First-principles data

Ga-Zn-O in the amorphous phase (Ga:Zn at. ratio 1:2), Zn atom (bonded to 4 O; 3.85 Å from the defect) at an O vacancy (charge +2; the missing O was bonded to 2 Ga and 2 Zn; nearest metals Zn at 2.1 Å, Ga at 2.2 Å, Ga at 2.5 Å, Zn at 2.6 Å and Zn at 3.1 Å)
functional: r2SCAN
remark: not checked against measurements; a learned potential made the glass; includes a lasting rearrangement of the glass; without the cell's charged background, about 0.2 eV higher per unit of positive charge; with the core hole its sign may differ
initial-state Zn 1s binding-energy shift (relative to its element's mean in the defect-free film): -0.07 eV
initial-state Zn 1s binding-energy shift (relative to the same atom without the defect): -0.25 eV